DFT results

Task: estimate the ωB97X-D3(BJ) result for the protolysis reaction AlH(CH₃)₂(g) + (CH₃)₂NNH₂(g) → Al(CH₃N(CH₃)NH)(CH₃)₂(g) + H₂(g).
Answer: length of the reacting Al–H bond in the first reactant 1.59 Å, Al-H Mayer BO (reacting bond, reactant 1) 0.94, Hirshfeld charge q_Al in reactant 1 0.55 e, separation between the H and N atoms of the second reactant's reacting bond 1.01 Å and second-reactant Mayer bond order for the H–N bond that undergoes reaction 0.99

Task: estimate the ωB97X-D3(BJ) result for the bimolecular gas-phase abstraction step Br + AlH(CH₃)₂ → Al(CH₃)₂ + HBr.
Answer: length of the reacting Al–H bond in the first reactant 1.59 Å, Al-H Mayer BO (reacting bond, reactant 1) 0.94 and Hirshfeld charge q_Al in reactant 1 0.55 e